Crystal; Case; Functional; Remark; Mean segregation energy E_seg per solute atom referenced to the lowest-energy site in bulk TiSi₂ (negative = favorable) [eV]
H at the asymmetric 82° grain boundary (-1 3 -2)/(-1 0 1) in C54 TiSi2; lowest arrangement found, 4.97 solute atoms per nm², with a the shortest axis and c the longest; GGA-PBEsol; not checked against measurements; -0.35